Simulation summary

Compound; Space group; System; Theory; on-site force constant of Y along the softest direction [eV/Å²]; on-site IFC of Y (intermediate axis) [eV/Å²]; on-site spring constant k_max of yttrium in the direction of greatest stiffness [eV/Å²]
3C-SiC; F-43m; Y on Si's site, neutral, 1 unpaired electron; r²SCAN; 18.1; 18.1; 22.4